Calculated properties

When one chlorine atom captured by a single vacancy in Hf (space group #194) (Cl adjacent to 5 Hf) is calculated with DFT-r2SCAN, the vibrational energy ħω of Cl in the fixed host (lowest of three modes) is 19 meV, the vibrational energy ħω of Cl in the fixed host (middle of three modes) is 37 meV and the vibrational energy ħω of Cl in the fixed host (highest of three modes) is 40 meV.

We ran DFT-r2SCAN on a Cl interstitial (Cl_i) in V2AlC (space group #194) (most favorable position, Cl surrounded by 3 Al and 2 V atoms) and found that its vibrational energy ħω of Cl in the fixed host (lowest of three modes) is 37 meV, its vibrational energy ħω of Cl in the fixed host (middle of three modes) is 37 meV and its vibrational energy ħω of Cl in the fixed host (highest of three modes) is 50 meV.

When interstitial Cl in Ti2CN (space group I41/amd) (most stable site, Cl takes a site of C and pushes that atom out, Cl next to 6 Ti and 8 N and 1 C, host C displaced off the lattice sites) is calculated with DFT-r2SCAN, the vibrational energy ħω of Cl in the fixed host (lowest of three modes) is 39 meV, the vibrational energy ħω of Cl in the fixed host (middle of three modes) is 44 meV and the vibrational energy ħω of Cl in the fixed host (highest of three modes) is 46 meV.

When one Cl atom captured by the Ti monovacancy in Ti2AlC (space group #194) (3-fold Ti-coordinated Cl, one Al atom transferred from the Al to the Ti sublattice) is calculated with DFT-r2SCAN, the vibrational energy ħω of Cl in the fixed host (lowest of three modes) is 23 meV, the vibrational energy ħω of Cl in the fixed host (middle of three modes) is 24 meV and the vibrational energy ħω of Cl in the fixed host (highest of three modes) is 26 meV.

We ran DFT-r2SCAN on Cl_i migration in NbAl3 (space group #139) (at the energy maximum along the 3D migration pathway, 3 Al and 2 Nb around Cl, host Al pushed off regular sites) and found that its vibrational energy ħω of Cl in the fixed host (lower of two modes across the path) is 49 meV and its vibrational energy ħω of Cl in the fixed host (higher of two modes across the path) is 54 meV.